{"compound": "AlCu₃", "space_group": "P6₃/mmc", "method": "HSE06 hybrid DFT", "density of states within about 0.4 eV of the Fermi level [states/eV per atom]": 0.243}